DFT results

Calculations on a Si dangling bond (backed by three C) with N in place of the Si near the interface of SiO2 on the polar faces of 4H-SiC (model 2) (0.8 Å from the SiO2/4H-SiC(0001) Si-face interface (interface 1), on the 4H-SiC side) with TASK (remark: one site in one model; shallow levels aren't counted) yield a stable charge state at the VBM of 4H-SiC of 1 e and a q at EF = E_CBM (4H-SiC) of -1 e.